DFT results

Calculations on Au6In5Bi in R32, #155 with HSEsol (remark: doubtful) yield an energy of mixing from AuBi and AuIn in the P63/mmc structure of -4.426 meV/atom.